Calculated properties

Rh5Pt (Cmmm) by r2SCAN meta-GGA -> lattice parameter a 3.821 angstrom, cell length b 11.49 angstrom, unit cell dimension c 3.822 angstrom, volumetric mass density 14.05 g/cm3, ⟨d_NN⟩ 2.676 angstrom
BaEuAg2Cu2Ge4 (C222) by DFT (PBEsol) -> lattice parameter a 6.137 angstrom, cell length b 10.43 angstrom, unit cell dimension c 6.167 angstrom, volumetric mass density 7.766 g/cm3, ⟨d_NN⟩ 2.688 angstrom, distance from germanium to the closest atom in its first coordination shell 2.492 angstrom
SnGe6S2Se5 (C2/m) by DFT (PBEsol) -> lattice parameter a 12.98 angstrom, cell length b 3.924 angstrom, unit cell dimension c 11.86 angstrom, volumetric mass density 5.600 g/cm3, ⟨d_NN⟩ 2.688 angstrom, conventional unit-cell parameter β 95.32 °
Mo4ReS9Te (Cm), -1.6% biaxial strain in the (001) plane by rVV10 -> lattice parameter a 17.88 angstrom, cell length b 3.225 angstrom, unit cell dimension c 9.991 angstrom, volumetric mass density 5.712 g/cm3, ⟨d_NN⟩ 2.445 angstrom, distance from rhenium to the closest atom in its first coordination shell 2.409 angstrom